With DFT (r2SCAN), we obtain for Mo$_5$B$_2$P in #140 a volume of 12.4 Å³ per atom. With DFT (r2SCAN), we obtain for ScHf$_2$Zr$_4$ in #166 a volume of 23.3 Å³ per atom. Calculations on Mg4RhIrSn2 in P-6m2 with DFT (r2SCAN) yield a volume of 19.2 Å³ per atom. With DFT (r2SCAN), we obtain for Ti$_2$Ir$_3$Zn$_2$ in #12 a volume of 14.8 Å³ per atom. Calculations on PdPt$_{14}$Ga in #38 with DFT (r2SCAN) yield a volume of 15.2 Å³ per atom. With DFT (r2SCAN), we obtain for Ba$_3$Ir$_4$Zn$_4$ in #217 a volume of 22.4 Å³ per atom. With DFT (r2SCAN), we obtain for Ti$_6$Co$_5$Rh in #71 a volume of 13.6 Å³ per atom. Calculations on V$_{12}$PtAl$_3$ in #47 with DFT (r2SCAN) yield a volume of 13.7 Å³ per atom. Calculations on SrMgGaAl$_2$ in #44 with DFT (r2SCAN) yield a volume of 22.8 Å³ per atom. Calculations on CaMnP2 in P4/nmm with DFT (r2SCAN) yield a volume of 18.8 Å³ per atom. Calculations on LaYGe in #8 with DFT (r2SCAN) yield a volume of 29.0 Å³ per atom. With DFT (r2SCAN), we obtain for HfRhAl$_5$ in #123 a volume of 16.6 Å³ per atom.